Simulation summary

ScMnCo₄ (F4̄3m, No. 216); r²SCAN; average partial charge on scandium by Bader partitioning 1.54 e; average partial charge on manganese by Bader partitioning 0.43 e; average partial charge on cobalt by Bader partitioning -0.49 e
Y2Cr4Si3C3 (C2/c); r²SCAN; average partial charge on yttrium by Bader partitioning 1.67 e; average partial charge on chromium by Bader partitioning 1.01 e; average partial charge on silicon by Bader partitioning -0.82 e; average partial charge on carbon by Bader partitioning -1.63 e
Sr₂Ag₄GeSb₃ (P4̄m2, No. 115); r²SCAN+rVV10; average partial charge on strontium by Bader partitioning 1.44 e; average partial charge on silver by Bader partitioning -0.27 e; average partial charge on germanium by Bader partitioning -0.18 e; average partial charge on antimony by Bader partitioning -0.54 e
Sr₂CuAsN (P2₁/m, No. 11); r²SCAN; average partial charge on strontium by Bader partitioning 1.43 e; average partial charge on copper by Bader partitioning 0.09 e; average partial charge on arsenic by Bader partitioning -1.25 e; average partial charge on nitrogen by Bader partitioning -1.70 e
TmCuSi (P63/mmc); r²SCAN; average partial charge on thulium by Bader partitioning 1.66 e; average partial charge on copper by Bader partitioning -0.63 e; average partial charge on silicon by Bader partitioning -1.03 e
Hf₂CuGe₂ (C2/m, No. 12); r²SCAN; average partial charge on hafnium by Bader partitioning 1.41 e; average partial charge on copper by Bader partitioning -0.54 e; average partial charge on germanium by Bader partitioning -1.14 e
Cs₃SrSn₂Br₉ (P3̄m1, No. 164); r²SCAN+rVV10; average partial charge on cesium by Bader partitioning 0.89 e; average partial charge on strontium by Bader partitioning 1.55 e; average partial charge on tin by Bader partitioning 1.21 e; average partial charge on bromine by Bader partitioning -0.74 e
YbAcON (Pca2₁, No. 29); r²SCAN; average partial charge on ytterbium by Bader partitioning 1.56 e; average partial charge on actinium by Bader partitioning 1.90 e; average partial charge on oxygen by Bader partitioning -1.51 e; average partial charge on nitrogen by Bader partitioning -1.95 e